Computed values

Task: estimate the r2SCAN + Landauer transport result for the Σ3 (111)[1-10] symmetric tilt grain boundary (coherent twin) in fcc Au (remark: this method missed its lab check).
Answer: specific resistance 0.0324 fΩ m², mean electron reflectivity 2.66 % and ballistic Landauer conductance per unit area 0.8226 ×10¹⁵ S/m²

Task: estimate the LAK + Landauer transport result for 2 atomic planes of cubic (rock-salt) TiN(001) sandwiched between two fcc Cu(111) electrodes (listed from the bottom up, matched at 5:3:5 surface cells, strained by up to 2.3%, each crystal's close-packed rows turned from the last one's by 14° then 14°, the two leads aligned) (remark: the same calculation in r2SCAN missed its lab check on sharp joins of pure metals; an idealized interface).
Answer: specific resistance 1.28 fΩ m², mean electron reflectivity 58.9 % and ballistic Landauer conductance per unit area 0.4591 ×10¹⁵ S/m²